First-principles data

ZnCd2HgTe4 in P-42m
functional: vdW-DF-C09
remark: doubtful: it includes the strain energy of another functional's geometry
mixing energy relative to ZnHg3Te4 and ZnCd3Te4 in the P-43m structure: -0.417 meV per atom